First-principles data

## monoclinic HfO2, iridium interstitial defect, charge +2, spin 1/2, about Ci symmetry, nucleus: Ir with 4 O at 2.01 to 2.03 Å and 2 Hf at 2.58 Å, part of the defect and with the most spin
DD-PBE0 on HSE06 geometries results
remark: transition-metal guests' couplings missed their lab check; the orbital term is left out, and may be large; the isotropic part lacks core polarization
anisotropic ¹⁹³Ir hyperfine constant b (A∥ = a + 2b): 13.8 MHz

## zinc-blende GaAs in F-43m, Ir on Ga's site, charge 0, spin 1, about Cs symmetry, nucleus: Ir with 4 As at 2.38 to 2.41 Å, part of the defect and with the most spin
DD-PBE0 on HSE06 geometries results
remark: transition-metal guests' couplings missed their lab check; the ground state is unsure; the orbital term is left out, and may be large; the isotropic part lacks core polarization
anisotropic ¹⁹³Ir hyperfine constant b (A∥ = a + 2b): -9.78 MHz